r2SCAN gives Ir3Pd27Y10 [I4/m] a bulk modulus B0 of 144 GPa.